First-principles data

Ga₁₂FeTb₄ (space group Im3̄m), (100) face, top layer Tb₄Ga₂, then Ga
functional: r²SCAN
workfunction: 3.0 eV

InRu₂Y₆ (space group Immm), (011) face, top layer half a plane of In, then Y
functional: r²SCAN
workfunction: 3.3 eV

α-zirconium monosilicide, (210) face, top layer Si, then Zr
functional: r²SCAN
workfunction: 4.1 eV

Ga₃Zr₅ (space group P6₃/mcm), (0001) face, top layer Zr₃Ga₃, then 2 Zr
functional: r²SCAN
workfunction: 4.1 eV

Pd₂SrGe₂ (space group I4/mmm), (101) face, top layer half a plane of Sr, then Pd
functional: r²SCAN
workfunction: 2.6 eV

CdIn4Sb4Se (space group R3m), (0001) surface, ending in Sb over In, Sb, In, Sb, In and Se
functional: r2SCAN+rVV10
workfunction: 5.7 eV

Co₆Zr₂B (space group Fm3̄m), (100) face, top layer half a plane of Co, then 2 Zr
functional: r²SCAN
workfunction: 4.0 eV

CeRu2B2 (space group Fddd), (111) surface, ending in Ce over B
functional: r²SCAN
workfunction: 3.0 eV

Co₇Sm₂B₃ (space group P6/mmm), (0001) face, top layer 3 Co, then Sm
functional: r²SCAN
workfunction: 4.6 eV

Heusler InPd₂Sc (space group Fm3̄m), (100) face, top layer ScIn, then 2 Pd
functional: r²SCAN
workfunction: 3.7 eV

In₃CuAs₂Se₂ (space group P4̄m2), (100) face, top layer CuInAsSe, then In₂AsSe
functional: r2SCAN+rVV10
workfunction: 4.9 eV

RuTiP (space group P6̄2m), (112̄1) face, top layer RuP, then Ti
functional: r²SCAN
workfunction: 4.3 eV

skutterudite Co₂Ge₃S₃, (011̄2) face, top layer S, then Ge
functional: r²SCAN
workfunction: 4.8 eV

L12 ScGa3 (space group Pm-3m), (110) surface, ending in 2 Ga over ScGa
functional: r²SCAN
workfunction: 4.2 eV

Sc4Mg3Ga (space group P4/mmm), (001) surface, ending in Mg over Sc
functional: r²SCAN
workfunction: 3.4 eV

Cu2HgIn2S5 (space group Cm), (100) surface, ending in half a plane of HgS over In
functional: r²SCAN
workfunction: 5.0 eV

Lu₂Ba₃O₇ (space group I4/mmm), (101) face, top layer Ba, then O
functional: r²SCAN
workfunction: 3.4 eV

Ti3SiN4 (space group Pm-3m), (111) surface, ending in 4 N over Ti3Si
functional: r²SCAN
workfunction: 4.8 eV

kesterite-type ZnCu₂GeTe₄, (101) face, top layer half a plane of Cu, then Te, Cu, Te and Ge
functional: r2SCAN+rVV10
workfunction: 4.9 eV

IrMnLaSi₂ (space group I4̄m2), (001) face, top layer La, then Si
functional: r²SCAN
workfunction: 2.5 eV

YMgCu4 (space group F-43m), (110) surface, ending in YMgCu2 over 2 Cu
functional: r²SCAN
workfunction: 3.4 eV

ZrSrP₂ (space group R3̄m), (101̄1) face, top layer P, then Zr
functional: r²SCAN
workfunction: 5.4 eV

cubic NbBaO₃, (110) face, top layer 2 O, then BaNbO
functional: r²SCAN
workfunction: 4.9 eV

In₃Ni₂Y₃ (space group P6̄2m), (112̄0) face, top layer 2 Ni, then Y
functional: r²SCAN
workfunction: 4.3 eV